When the reaction O3* → O2* + O* on Ru(0001) precovered with 1.9 (MeCp) per nm² (1.59 nm² cell) is calculated with harmonic transition-state theory on r2SCAN+rVV10//rev-vdW-DF2 (remark: the same calculation in rev-vdW-DF2 missed its lab check on clean surfaces' barriers; an adsorbed state may be short-lived; no saddle, as the path falls straight to the products; may be too fast, as any rise to the separated fragments isn't counted; a reactant or product has no intact minimum), the log10 of the reverse rate constant in s⁻¹ at 300 °C, per site at unit coverages is -12.5.
When a Si atom (in C3H10NSi; bonded to N and 3 C) of reacted SiMe3(NHSiMe3) (split into C3H10NSi (on Hf) and C3H9Si (on O)) on clean m-HfO2(001) (coverage = 0.95/nm2) is calculated with r2SCAN ΔSCF on r2SCAN+rVV10 geometries (remark: not checked against measurements; the surface is metastable, as it has a lower form; other products may be lower), the ΔBE(Si 2p3/2) relative to Si bonded to N and 3 C in gas-phase SiMe3(NHSiMe3) is -0.17 eV, the initial-state part of the Si 2p3/2 shift (relative to Si bonded to N and 3 C in gaseous SiMe3(NHSiMe3)) is 0.91 eV and the final-state (screening) part of the Si 2p3/2 shift (relative to Si bonded to N and 3 C in gaseous SiMe3(NHSiMe3)) is -1.08 eV.
We ran RPBE on r2SCAN geometries on a single interstitial Mg atom in a-Ta40W35Si25 (initial guess: largest voids, structure relaxed, mean across sites) (remark: the same calculation in r2SCAN missed its lab check; a learned potential made the glass; other atoms move most in some hops; the glass settled further at some sites; single hops understate the barrier to diffusion) and found that its minimum migration energy for one hop is 0.99 eV and its E_sol(TS) of the lowest-barrier hop, ref. bulk Mg is 3.00 eV.
We ran DD-PBE0 on HSE06 geometries on Pb substituting for Zr (PbZr) in m-ZrO2 (charge +1, spin 1/2, about C1 symmetry, nucleus: Zr with 7 O at 2.06 to 2.28 Å, 2.13 Å from the atom with the most spin) (remark: the isotropic part is numerically unsure by about 3 MHz; the isotropic part lacks core polarization) and found that its ⁹¹Zr isotropic hyperfine coupling constant is 7.70 MHz.